Simulation summary

Q: What does r2SCAN+U give for VSF3 in P21/c?
A: The formation energy is -2.28 eV per atom.

Task: estimate the DFT (r2SCAN) result for Ti3Bi4O12 in Cc, #9.
Answer: formation energy -2.29 eV per atom

Q: What does DFT (r2SCAN) give for SrGeO3 in C2/c?
A: The formation energy is -2.47 eV per atom.

Q: What does DFT (r2SCAN) give for SmRbO2 in R-3m, #166?
A: The formation energy is -2.86 eV per atom.

Q: What does DFT (r2SCAN) give for TaLi2O3 in Immm, #71?
A: The formation energy is -2.57 eV per atom.

Task: estimate the r2SCAN+rVV10 result for TeO2 in P-1.
Answer: formation energy -1.09 eV per atom
In experiments on TeO2 (P41212), the formation enthalpy is -77.1 kcal/mol (298 K).

Task: estimate the DFT (r2SCAN) result for La3Y5O12 in P1.
Answer: formation energy -3.77 eV per atom

Task: estimate the DFT (r2SCAN) result for TaBiO4 in I4_1/a, #88.
Answer: formation energy -2.36 eV per atom